First-principles data

2×1 reconstructed Si0.5Ge0.5(100) surface, each dimer atom bearing one H, with O added at a density of 1.6 per square nanometre, recoil ejection of SiH from the surface, SiH launched outward along the surface normal with 11.69 eV, all its atoms moving at one velocity, 2 Si-Ge and 1 Si-O surface bonds, Si 1.36 Å below the highest atom, 1.22 nm² cell at 0 K, single run by r2SCAN molecular dynamics -> maximum restoring force on SiH 6.11 eV/Å, Δz(SiH) at peak force 1.06 Å, off-normal angle of the SiH trajectory as it gets clear of the surface 45 degrees, parallel kinetic energy E_∥ of SiH on clearing the surface 0.86 eV, internal (rotational + vibrational) kinetic energy of the ejected SiH as it comes clear 0.41 eV, slab kinetic energy as SiH clears the surface 1.22 eV